Calculated properties

Y3VFe8 in R3m by r2SCAN meta-GGA -> logarithmic derivative of the magnetic moment with respect to volume 0.79, hydrostatic bulk modulus 106 GPa
orthorhombic La3Mg4Zn4 in Immm by r2SCAN meta-GGA -> logarithmic derivative of the magnetic moment with respect to volume 5.06, hydrostatic bulk modulus 45.7 GPa
tetragonal Ti3PdIn2 in P4/mmm by r2SCAN meta-GGA -> logarithmic derivative of the magnetic moment with respect to volume 1.15, hydrostatic bulk modulus 110 GPa
MnPt12Zn3 in P4/mmm by r2SCAN meta-GGA -> logarithmic derivative of the magnetic moment with respect to volume 0.54, hydrostatic bulk modulus 233 GPa
hexagonal Zr6FeAl2H10 in P-62c by r2SCAN meta-GGA -> logarithmic derivative of the magnetic moment with respect to volume 1.22, hydrostatic bulk modulus 127 GPa
tetragonal Zr4FeZn3 in P4/mmm by r2SCAN meta-GGA -> logarithmic derivative of the magnetic moment with respect to volume 2.46, hydrostatic bulk modulus 113 GPa
cubic Ti3Ni in Pm-3n by r2SCAN meta-GGA -> logarithmic derivative of the magnetic moment with respect to volume 1.93, hydrostatic bulk modulus 139 GPa
MoPd2Zn in P4/mmm by r2SCAN meta-GGA -> logarithmic derivative of the magnetic moment with respect to volume 4.47, hydrostatic bulk modulus 196 GPa
La4N in Pm-3m by r²SCAN+rVV10 -> logarithmic derivative of the magnetic moment with respect to volume 7.00, hydrostatic bulk modulus 45.7 GPa
rhombohedral TaNb6Co6 in R-3m by r2SCAN meta-GGA -> logarithmic derivative of the magnetic moment with respect to volume 10.4, hydrostatic bulk modulus 175 GPa
hexagonal Sc4AuC2Sb in P-6m2 by r2SCAN meta-GGA -> logarithmic derivative of the magnetic moment with respect to volume 0.78, hydrostatic bulk modulus 108 GPa
monoclinic Hf2Ti3Sb2 in C2/m by r2SCAN meta-GGA -> logarithmic derivative of the magnetic moment with respect to volume 3.40, hydrostatic bulk modulus 107 GPa
orthorhombic ordered ScIn0.5Al0.5 in Pmmm by r2SCAN meta-GGA -> logarithmic derivative of the magnetic moment with respect to volume 0.71, hydrostatic bulk modulus 76.4 GPa
tetragonal Sc2FeSnC in P4/mmm by r2SCAN meta-GGA -> logarithmic derivative of the magnetic moment with respect to volume 0.76, hydrostatic bulk modulus 111 GPa
tetragonal MnFeCo2Ir2Ga2 in P-4m2 by r2SCAN meta-GGA -> logarithmic derivative of the magnetic moment with respect to volume 0.57, hydrostatic bulk modulus 210 GPa
Cr3FeRh4 in I4/mmm by r2SCAN meta-GGA -> logarithmic derivative of the magnetic moment with respect to volume 1.13, hydrostatic bulk modulus 190 GPa
rhombohedral Sc4CoRh2 in R-3m by r2SCAN meta-GGA -> logarithmic derivative of the magnetic moment with respect to volume 3.07, hydrostatic bulk modulus 102 GPa
cubic Tb2MnGa6 in Fm-3m by r2SCAN meta-GGA (remark: 4f moments left out) -> logarithmic derivative of the magnetic moment with respect to volume 1.13, hydrostatic bulk modulus 83.7 GPa
tetragonal W2FeIr9 in P4/mmm by r2SCAN meta-GGA -> logarithmic derivative of the magnetic moment with respect to volume 0.38, hydrostatic bulk modulus 344 GPa
cubic TaFe4Pt in F-43m by r2SCAN meta-GGA -> logarithmic derivative of the magnetic moment with respect to volume 0.83, hydrostatic bulk modulus 213 GPa
orthorhombic Ti4VIr5 in Pmmm by r2SCAN meta-GGA -> logarithmic derivative of the magnetic moment with respect to volume 3.18, hydrostatic bulk modulus 248 GPa
tetragonal EuCu4P3 in P4/mmm by r2SCAN meta-GGA -> logarithmic derivative of the magnetic moment with respect to volume 0.06, hydrostatic bulk modulus 110 GPa
Gd3AlC in Pm-3m by r2SCAN meta-GGA -> logarithmic derivative of the magnetic moment with respect to volume 0.05, hydrostatic bulk modulus 75.3 GPa
V2MnSi in Ama2 by r2SCAN meta-GGA -> logarithmic derivative of the magnetic moment with respect to volume 8.56, hydrostatic bulk modulus 149 GPa
monoclinic Sr2PdScO6 in P21/c by r2SCAN meta-GGA -> logarithmic derivative of the magnetic moment with respect to volume 0.14, hydrostatic bulk modulus 157 GPa
tetragonal LaCoSi in P4/nmm by r²SCAN+rVV10 -> logarithmic derivative of the magnetic moment with respect to volume 0.77, hydrostatic bulk modulus 51.7 GPa
Ba5Ag2Zn in I4/mcm by r2SCAN meta-GGA -> logarithmic derivative of the magnetic moment with respect to volume 0.03, hydrostatic bulk modulus 17.1 GPa
orthorhombic CaCoN3 in Pmma by r2SCAN meta-GGA -> logarithmic derivative of the magnetic moment with respect to volume 0.84, hydrostatic bulk modulus 64.7 GPa
monoclinic La2AgSi2 in C2/m by r2SCAN meta-GGA -> logarithmic derivative of the magnetic moment with respect to volume 0.72, hydrostatic bulk modulus 69.1 GPa
rhombohedral Fe4Co3 in R-3m by r2SCAN meta-GGA -> logarithmic derivative of the magnetic moment with respect to volume 0.37, hydrostatic bulk modulus 201 GPa
orthorhombic Ti5WMn6 in Cmmm by r2SCAN meta-GGA -> logarithmic derivative of the magnetic moment with respect to volume 5.37, hydrostatic bulk modulus 158 GPa
orthorhombic Y4Ni13C4 in Cmmm by r2SCAN meta-GGA -> logarithmic derivative of the magnetic moment with respect to volume 6.38, hydrostatic bulk modulus 170 GPa